Calculated properties

Compound	Symmetry	Case	Theory	Typical distance from Al to the nearest Al [Å]	Typical distance from Al to the nearest Co [Å]	Typical distance from Al to the nearest Si [Å]	Typical distance from Co to the nearest Co [Å]	Typical distance from Co to the nearest Si [Å]	Typical distance from Si to the nearest Si [Å]
CoSi2	Fm-3m	randomly placed Al atoms on Si sites, 5.8 per 100 lattice sites, or 9% of the Si sites	DFT (PBEsol)	3.76	2.36	2.65	3.71	2.29	2.64